Simulation summary

Task: estimate the DFT-LDA result for Sn3SbAs2 (Immm) (remark: doubtful: it includes the strain energy of another functional's geometry).
Answer: SnAs–SnSb mixing energy (Fm-3m endmembers as reference) 19.27 meV/atom